Q: What does r2SCAN molecular dynamics give for the recoil ejection of GeCl from the surface of Si0.5Ge0.5(100)-(2×1), with one H on each dimer atom, then modified (H replaced by Cl: 6.5 per nm²) (kick along the outward normal to the group GeCl as a whole, which has 2 Ge-Ge and 1 Ge-Si bonds to the surface and whose Ge lies 2.05 Å below the highest atom, 1.22 nm² cell at 0 K) (remark: not checked against measurements)?
A: The outward translational energy of desorbed GeCl (estimated, 7.012 eV recoil) is 0.22 eV and the outward translational energy of desorbed GeCl (estimated, 7.398 eV recoil) is 0.73 eV.